DFT results

formula  symmetry  system  method  remark  result
wz-AlN:Mg,Ge with 12.5% Mg and 12.5% Ge as percentages of all cation sites  -  stress-free, one quasi-random Al36Mg6Ge6N48 cell  HSE06  this method missed its lab check  calculated band gap (counting any defect levels) 3.73 eV
NH2/NH-terminated amorphous Si3N4 (4.3 NH2/nm², 4.3 NH/nm²)  -  reaction [C5H7O2]* + TiCl4 → Cl* + [C5H7O2]TiCl3 at a full inhibitor layer of acetylacetone (enol) (bound by Hacac + NH2* → C5H7O2* + NH3; 3.4 per nm²), 1.16 nm² cell, gas at 10 Pa  transition-state theory on optB88-vdW//r²SCAN+rVV10  not checked against measurements; a higher saddle may lie on the way; its edge-sharing tetrahedra may be unusually reactive; one patch of a glass that a learned potential made; the slab has a lower form; with estimated vibrations  log10 of the net turnover frequency in s⁻¹ at 150 °C, neglecting competing reactions -28.8; log10 of the net turnover frequency in s⁻¹ at 250 °C, neglecting competing reactions -23.3; log10 of the net turnover frequency in s⁻¹ at 350 °C, neglecting competing reactions -19.5
amorphous In-Ga-Zn oxide (In:Ga:Zn = 10:1:1)  -  In atom (bonded to 6 O at 2.10 to 2.26 Å) (the higher in coupling of 2 such), defect-free, quenched sample 1  LAK on r²SCAN geometries  such values missed their lab check, which had only other elements; a learned potential made the glass  ¹¹⁵In quadrupole coupling C_Q (eQV_zz/h) 192 MHz
amorphous In-Zn oxide (In:Zn = 1:3)  -  In atom (bonded to 5 O; 3.70 Å from the defect) at an O vacancy holding one H (charge -1; as H on metal; the missing O was bonded to 1 In and 3 Zn; nearest metals Zn at 1.5 Å, Zn at 2.0 Å, Zn at 2.1 Å, In at 2.1 Å and In at 3.5 Å)  LAK on r²SCAN geometries  such values missed their lab check, which had only other elements; a learned potential made the glass; it may ionize in a larger cell; metals trap two of the electrons, and in HSE06 such forms are almost never as stable as charge +1  ¹¹⁵In quadrupole coupling C_Q (eQV_zz/h) -161 MHz
zinc-blende InP  F-43m  Ti on In's site, in its lowest form at each charge  r²SCAN  -  ΔV_rel (q = +1, E_F = E_V) -6.1 Å3; relaxation volume (charge state +1, electron reservoir at the CBM) 7.6 Å3; strain derivative of the defect formation energy, dE_f/dε, for biaxial tension in the (001) plane, q = +1, E_F at the VBM 24 meV/%; dE_f/dε (uniaxial stress ∥ [110], tensile ε > 0, q = +1, E_F = E_VBM) 12 meV/%
amorphous In-Ga-Zn oxide (In:Ga:Zn = 1:3:2)  -  O atom (bonded to 2 In and 2 Ga; 3.59 Å from the defect) at an O vacancy holding two H (charge +2; as one H on metal and a hydroxyl; the missing O was bonded to 1 In, 1 Ga and 2 Zn; nearest metals Ga at 1.7 Å, Zn at 2.1 Å, Zn at 2.3 Å, In at 2.8 Å and Ga at 3.5 Å)  LAK on r²SCAN geometries  such values missed their lab check; a learned potential made the glass  ¹⁷O quadrupolar coupling constant C_Q -1.63 MHz
Hf-site vacancy in a freestanding monolayer of the 1T polytype of HfS2  -  -  r²SCAN+rVV10  -  lowest-energy charge state for a mid-gap Fermi level 0.00 e
Au2LaSi2  I4/mmm  r2SCAN structure  PBEsol  -  ⟨v_F⟩ 8.04 ×10⁵ m/s
methylated a-SiO2 (SiOCH model) with 2.8 Si-CH3 and 1.4 OH per nm²  -  full inhibitor layer of trimethoxy(propyl)silane (bound by Si(nPr)(OMe)3 + H* → SiC5H13O2* + CH4O), 1.45 nm² cell, 0.7 molecules per nm²  r²SCAN+rVV10  another form might fill its gaps; one patch of a glass that a learned potential made; the slab may have a lower form; this layer may not form  absolute energy of the slab's highest occupied level (vs. vacuum) -6.77 eV; LUMO energy of the slab relative to the vacuum level -1.23 eV
bare iridium(111)  -  tricarbonyl(trimethylenemethane)ruthenium adsorbed, 1.02 nm² cell  transition-state theory on rev-vdW-DF2//r²SCAN+rVV10  this method missed its lab check on desorption; the adsorbed molecule has a nearly broken bond  E_a(molecular desorption, 250 °C) in the Arrhenius rate law 2.95 eV; decadic logarithm of the molecular desorption rate constant in s⁻¹ at 150 °C -16.5; decadic logarithm of the molecular desorption rate constant in s⁻¹ at 250 °C -9.7; decadic logarithm of the molecular desorption rate constant in s⁻¹ at 350 °C -5.2; decadic logarithm of the molecular desorption rate constant in s⁻¹ at 450 °C -1.9
face-centered cubic metallic rhodium  -  Ru–vacancy pair moving on the Rh sublattice, path: the lowest for long-range travel  PBEsol  a rival form or path lies close; a doubtful electronic state; it may have changed its form; this method missed its lab check  energy barrier to migration with the cell volume changed hydrostatically by +1.5% 2.275 eV; E_m at +2% biaxial (111) in-plane strain, most favourable orientation 2.144 eV; E_m under [100] uniaxial stress at +1% strain (most favourable orientation) 2.227 eV
monoclinic hafnium dioxide  -  Br-on-O substitution (Br_O), charge +3, on the O site with 3 Hf at 2.04 to 2.14 Å, atom: Hf with 6 O at 1.99 to 2.30 Å and 1 Br at 2.55 Å, 2.4 Å from the defect  r²SCAN  -  net Bader charge on Hf in the ground state 2.55 e; change in Hf Bader charge relative to the perfect crystal -0.10 e
reaction cod* → cyclo[CCH2CH2CHCHCH2CH2CH]* + H* on Ru(0001)  -  cod: 1,5-cyclooctadiene  rev-vdW-DF2  this method missed its lab check  E_a from the adsorbed reactant 0.15 eV; transition-state energy relative to the gas-phase reactant -2.21 eV
H-covered 4H-SiC(0001)  -  reaction SiH2Cl2(g) + H* → SiH2Cl* + HCl(g) (exchange with a surface group; the two bonds swap partners) at a surface Si atom, 0.98 nm² cell  transition-state theory on ωB97M-V//r²SCAN+rVV10  not checked against measurements  log₁₀ of the rate of crossing the barrier from the gas, per free site, in s⁻¹, at p = 1 Torr and T = 1100 °C -9.1; log₁₀ of the rate of crossing the barrier from the gas, per free site, in s⁻¹, at p = 1 Torr and T = 1350 °C -7.3; log₁₀ of the rate of crossing the barrier from the gas, per free site, in s⁻¹, at p = 1 Torr and T = 1600 °C -5.9
non-crystalline In–Ga–Zn oxide with [In]:[Ga]:[Zn] = 1:4:1  -  O atom (bonded to 2 Ga and 1 Zn at 1.82 to 2.00 Å), defect-free, quenched sample 1  r²SCAN with semicore states  such values missed their lab check; a learned potential made the glass  ¹⁷O quadrupolar coupling constant C_Q 5.09 MHz
an adatom of Ag on free-standing monolayer phosphorene  -  -  HSE06  not checked against measurements  binding energy of the free neutral atom to the sheet (positive if bound) 0.86 eV
the reaction Hf(NH)I* → Hf(NH)* + I* on Hf/N-terminated HfN(100)  -  -  harmonic transition-state theory on RPBE//rev-vdW-DF2  the program warned about an electronic state; close to its periodic image, so may depend on the cell's size  decadic logarithm of the forward rate coefficient in s⁻¹ at 200 °C 3.9; decadic logarithm of the forward rate coefficient in s⁻¹ at 300 °C 5.4; decadic logarithm of the forward rate coefficient in s⁻¹ at 400 °C 6.5; log10 of the reverse rate constant in s⁻¹ at 300 °C, per site at unit coverages 10.4
bare tungsten(110)  -  reaction [C4H10O3P]H* + Hf(MeCp)2Me(OMe) → [C4H10O3P]Hf(MeCp)2(OMe)* + CH4 (Hf(MeCp)2Me(OMe) = methoxo(methyl)bis(methylcyclopentadienyl)hafnium) at a full inhibitor layer of butylphosphonic acid (bound by BuPO3H2 → PC4H10O3* + ½ H2; 5.4 per nm²), 1.48 nm² cell, gas at 10 Pa  transition-state theory on rev-vdW-DF2//r²SCAN+rVV10  not checked against measurements; from a constrained structure, not a true saddle; with estimated vibrations  activation energy of the reaction from the adsorbed state, from the local Arrhenius slope at 250 °C 5.18 eV; log10 k_fwd (k_fwd in s⁻¹, adsorbed reactant) at 250 °C -40.2; log10 γ (γ = reaction probability per collision) at 250 °C -54.7
In-Zn-O in the amorphous phase (In:Zn at. ratio 5:1)  -  O atom (of a hydroxyl; neighbours Zn at 2.03 Å (which has 5 O), In at 2.18 Å (6 O), In at 2.36 Å (6 O); H at 1.000 Å; 1.0 Å from the defect) at interstitial H (charge -1; as a hydroxyl; nearest metals Zn at 2.5 Å, In at 2.6 Å, In at 2.8 Å, In at 2.9 Å and In at 2.9 Å)  r²SCAN  not checked against measurements; a learned potential made the glass; it may ionize in a larger cell; metals trap two of the electrons, and in HSE06 such forms are almost never as stable as charge +1; includes a lasting rearrangement of the glass; without the cell's charged background, about 0.2 eV higher per unit of positive charge; with the core hole its sign may differ  initial-state O 1s binding energy relative to the average for oxygen in the defect-free film 0.24 eV; defect-induced initial-state shift in the O 1s binding energy of the same atom 0.36 eV
otherwise H-terminated Si(001)-(2×1)  -  reaction SiH2Cl* + H* → SiH2* + HCl(g) (elimination from an adsorbed fragment; the group's Cl leaves with the other site's H) at the two atoms of one dimer (Ge-SiH2Cl and Ge-H), 2.36 nm² cell  RPBE//r²SCAN+rVV10  not checked against measurements  energy change of reaction to the separated products at the most favorable site identified 1.65 eV
amorphous InGaZnO4  -  Zn atom (bonded to 5 O; 2.97 Å from the defect) at interstitial H (charge -1; as H on metal; nearest metals Zn at 1.6 Å, Ga at 1.7 Å, Zn at 3.0 Å, Zn at 3.2 Å and Ga at 3.3 Å)  HSE06 on r²SCAN geometries  such values missed their lab check; a learned potential made the glass; usually not the lowest form at this charge; the sign means little, as η is near 1  C_Q (e²qQ/h) of ⁶⁷Zn -12.6 MHz
non-crystalline In–Ga–Zn oxide with [In]:[Ga]:[Zn] = 5:1:6  -  Zn atom (bonded to 4 O; 3.73 Å from the defect) at interstitial H (charge +1; as a hydroxyl; nearest metals Zn at 2.4 Å, Zn at 2.4 Å, In at 2.5 Å, Zn at 2.8 Å and In at 2.9 Å)  HSE06 on r²SCAN geometries  such values missed their lab check; a learned potential made the glass  C_Q (e²qQ/h) of ⁶⁷Zn -13.3 MHz
surface reaction Ni(CH3CH(CH3)NC(CH3)NC(CH3)CH3)(ads) → Ni(ads) + CH3CH(CH3)NC(CH3)NC(CH3)CH3(ads) on NiAl(110), Al/Ni-terminated  -  -  RPBE//rev-vdW-DF2  this method puts whole depositions too far uphill  reaction energy for separately adsorbed reactants and products 0.27 eV
Pca21-phase Hf0.5Zr0.5O2 with Mo on 12.5% and vacancies on 6.25% of the cation sites, the vacancies compensating the dopant charge  -  stress-free, one quasi-random Zr14Hf12Mo4O64 cell, uniform polarization reversal through the tetragonal structure  LDA  not checked against measurements; the tetragonal structure is distorted  barrier height for polarization switching 51.2 meV per formula unit; energy difference between the reversed and initial states at fixed dopant positions 16.5 meV per formula unit; spontaneous polarization P_s (half the switched charge along c) 51.5 μC/cm²
rock-salt AlN doped with 25 at.% Cr (cation basis)  -  stress-free, one quasi-random Al36Cr12N48 cell  r²SCAN+rVV10  this method missed its lab check; a structure has almost no gap, so the k-mesh may be too coarse; an electronic state is unsure  energy above the wurtzite phase -68.5 meV per formula unit
Ru6ScP4  P-6m2  r2SCAN structure  r²SCAN + Boltzmann transport with a constant mean free path  not checked against measurements  transverse orbital magnetoresistance Δρ/ρ at Bλ = 100 T nm (averaged over three axes) 1.6 %; transverse orbital magnetoresistance Δρ/ρ at Bλ = 1000 T nm (averaged over three axes) 47 %; orbital Δρ/ρ (B ∥ I, three-axis average, Bℓ = 100 T nm) 0.94 %; orbital Δρ/ρ (B ∥ I, three-axis average, Bℓ = 1000 T nm) 25 %
formerly bare TiN(100) after exchanging 5.6 N per nm² for F at 3 F per N  -  removal of one surface atom as NF3(g), 0.71 nm² cell  rev-vdW-DF2//r²SCAN+rVV10  not checked against measurements; a rebuilt layer, which a real surface needn't reach; an upper bound  energy cost of removal at the easiest site found, with any ligands abstracted from the surface 16.34 eV
Si(110), with one H on each top Si atom  -  surface Si atom (bonded to 3 Si, and to C of the adsorbate; 0.1 Å above the adsorbate-free surface's top heavy atom) beside reacted C2H4 (turned into C2H5 (with H from the slab, on Si)), coverage 0.80 per nm²  r²SCAN on r²SCAN+rVV10 geometries  other products may be lower  net Bader charge of the silicon atom in the ground state 0.76 e; final-state Bader charge of Si, including the core-hole charge -0.80 e
MgCp2 adsorbed on bare AlN(10-10)  -  coverage 1.08 per nm², intact  rev-vdW-DF2//r²SCAN+rVV10  not checked against measurements; partly dissociated, with a bond stretched by over 18%  binding energy to the surface (negative if bound) -3.21 eV
N2 molecule at an interstitial site in amorphous InGaZnO with an In:Ga:Zn ratio of 3:2:1  -  mean over sites beside voids, Fermi level at the conduction band minimum, against N2 gas  r²SCAN  a learned potential made the glass; not checked against measurements; without dispersion  formation energy in charge state 0 1.17 eV
monoclinic arsenic(III) selenide  -  Na-on-As substitution (Na_As), on the 4e site with 3 Se neighbours at a mean 2.42 Å  r²SCAN+rVV10 with HSE06 band edges  such peaks were too low in GaN  PL band maximum ħω_max for radiative capture of a VBM hole in charge state -2 0.83 eV
wurtzite Al0.67Sc0.33N alloyed with Ti at 2.08% of the metal sites and C at 2.08% of the non-metal sites  -  stress-free, one quasi-random Al31Sc16TiCN47 cell  r²SCAN+rVV10  -  average volume per cation 23.10 Å3; ratio of lattice constants c/a 1.522; mean internal coordinate u 0.3972